DFT results

r²SCAN predicts that CaPtIrO6 [P-31c] (at 600 K) has a lattice contribution to the thermal conductivity of 5.9 W m⁻¹ K⁻¹, an isotopically pure κ$_{ph}$ of 5.9 W m⁻¹ K⁻¹, a lattice thermal conductivity κ$_{L}$ for 100 nm grains of 4.7 W m⁻¹ K⁻¹, a phonon thermal diffusivity D$_{ph}$ of 2.0 mm²/s, an isochoric heat capacity per unit volume of 2.95 MJ/(m³ K) and a heat-capacity-weighted phonon–phonon linewidth in per cent of frequency of 2.0.